Calculated properties

| Formula | Space group | Method | Result |
|---|---|---|---|
| Mg4SnN4 | P-1 | r2SCAN shifted to the HSE06 gap | refractive index at 589 nm in a direction 22° from the b axis 2.45; 589 nm refractive index along an indicatrix axis inclined at 36° to a 2.47; n (λ = 589 nm, E at 38° to c) 2.63 |
| monoclinic Sr₈Fe₂Ru₂O₁₃ | C2/m | r2SCAN+U shifted to the HSE06 gap | n (E ∥ b, λ = 589 nm) 2.20; 589 nm refractive index along an indicatrix axis inclined at 5° to a 2.55; RI at 589 nm (close to the ab-plane normal) 2.59 |
| orthorhombic CsAgUSe₃ | Cmcm | r2SCAN+rVV10 shifted to the HSE06 gap | na(589 nm) 2.78; n (E ∥ b, λ = 589 nm) 2.33; refractive index along the c axis at 589 nm 2.72 |
| triclinic Ca₂Mn(PO₄)₂·2H₂O | P1̄ | r2SCAN+U shifted to the HSE06 gap | 589 nm refractive index along an indicatrix axis inclined at 38° to a 1.65; refractive index at 589 nm in a direction 47° from the b axis 1.67; refractive index at 589 nm in a direction 55° from the b axis 1.68 |